Sr2GeO4 in P21/c was studied in r2SCAN, where its band gap's slope at 300 K (by vibrations at a fixed lattice) equals -1.37 meV/K, its band gap's zero point shift (by vibrations at a fixed lattice) equals -776 meV and its band gap's shift at 300 K (by vibrations at a fixed lattice) equals -1033 meV. Ca4Al6O13 (tetracalcium trialuminate) in I-43m was studied in r2SCAN, where its band gap's slope at 300 K equals -0.82 meV/K, its band gap's zero point shift equals -863 meV, its band gap's shift at 300 K equals -1014 meV, its band gap's change from 0 to 300 K equals -151 meV and its mean electronic permittivity equals 2.60. Within r2SCAN, AlInO3 in P63/mmc is found to have a band gap's slope at 300 K (by vibrations at a fixed lattice) of -0.57 meV/K, a band gap's zero point shift (by vibrations at a fixed lattice) of -456 meV and a band gap's shift at 300 K (by vibrations at a fixed lattice) of -533 meV. chalcopyrite BeP2Si was studied in r2SCAN, where its band gap's slope at 300 K equals -0.23 meV/K, its band gap's zero point shift equals -76 meV, its band gap's shift at 300 K equals -115 meV, its band gap's change from 0 to 300 K equals -39 meV and its mean electronic permittivity equals 8.70. Within r2SCAN, chalcopyrite magnesium germanium arsenide is found to have a band gap's slope at 300 K (by vibrations at a fixed lattice) of -0.37 meV/K, a band gap's zero point shift (by vibrations at a fixed lattice) of -45 meV and a band gap's shift at 300 K (by vibrations at a fixed lattice) of -127 meV.